DFT results

ordered BaIn1.5Ga0.5O4 in P3 by PBEsol -> formation energy -1.88 eV/atom